First-principles data

| Compound | Case | Method | Remark | Result |
|---|---|---|---|---|
| zinc-blende boron nitride | nickel substitutional on boron (Ni_B), charge 0, spin 3/2, about Td symmetry, nucleus: Ni with 4 N at 1.79 Å, part of the defect and with the most spin | r²SCAN on HSE06 geometries | not checked against measurements | ⁶¹Ni quadrupole coupling constant 0.00 MHz |
| 3C-silicon carbide | nickel substitutional on silicon (Ni_Si), 3C polytype, charge +1, spin 1/2, about C3v symmetry, nucleus: Ni with 4 C at 1.92 to 1.93 Å, part of the defect and with the most spin | HSE06 | not checked against measurements | ⁶¹Ni quadrupole coupling constant -42.1 MHz; asymmetry parameter η 0.00 |